DFT results

## MgMnGe in P4/nmm
DFT (r2SCAN) results
net moment: 0.0 μB/atom

## SiAsS in P-1, no. 2
r2SCAN+rVV10 results
density: 3.22 g/cm³
energy above competing phases: 67 meV/atom
cohesive energy: 4.01 eV/atom